Simulation summary

L12 PtCu₃ ((111) single crystal, in-plane transport perpendicular to [101̄], fully diffuse surface scattering (p = 0)) was studied in r²SCAN + a Boltzmann size-effect model (remark: not checked against measurements; its bulk resistivity comes from a calculation that missed its lab check), where its electrical resistivity as a 5 nm thin film at 295 K equals 12.3 μΩ·cm, its electrical resistivity as a 10 nm thin film at 295 K equals 7.98 μΩ·cm and its electrical resistivity as a 20 nm thin film at 295 K equals 5.62 μΩ·cm.
Within RPBE + a Boltzmann size-effect model, MoPt (Pmma) (averaged over orientations, single crystal with fully diffuse surfaces) (remark: not checked against measurements; its bulk resistivity comes from a calculation that missed its lab check) is found to have an electrical resistivity as a 5 nm thin film at 295 K of 39.2 μΩ·cm, an electrical resistivity as a 10 nm thin film at 295 K of 32.7 μΩ·cm, an electrical resistivity as a 20 nm thin film at 295 K of 29.5 μΩ·cm and an electrical resistivity as a 50 nm thin film at 295 K of 27.7 μΩ·cm.
Mg₂Ni₃P (R3̄m) ((101̄0) surface orientation, [1̄21̄0] transport direction, no grain boundaries, purely diffuse surface scattering) was studied in r²SCAN + a Boltzmann size-effect model (remark: not checked against measurements; its bulk resistivity comes from a calculation that missed its lab check), where its electrical resistivity as a 5 nm thin film at 295 K equals 42.0 μΩ·cm, its electrical resistivity as a 10 nm thin film at 295 K equals 33.5 μΩ·cm and its electrical resistivity as a 20 nm thin film at 295 K equals 29.2 μΩ·cm.
Within r²SCAN + a Boltzmann size-effect model, D022 VNi3 (I4/mmm) ((100) top surface, current in that plane and perpendicular to [010], single crystal with fully diffuse surfaces) (remark: not checked against measurements; its bulk resistivity comes from a calculation that missed its lab check) is found to have an electrical resistivity as a 5 nm thin film at 295 K of 23.3 μΩ·cm, an electrical resistivity as a 10 nm thin film at 295 K of 17.9 μΩ·cm and an electrical resistivity as a 20 nm thin film at 295 K of 15.0 μΩ·cm.